Sr-Sn compound SrSn$_2$ [P$\bar{3}$m1], Zn$_\text{Sn}$, site fraction 1/18
functional: DFT (r2SCAN)
remark: doubtful
substitution energy E$_{sub}$: 0.4 eV

Cr23C6-type Co$_{23}$B$_6$, As$_\text{Co}$ (next to 3 B), site fraction 1/23
functional: DFT (r2SCAN)
substitution energy E$_{sub}$: 1.8 eV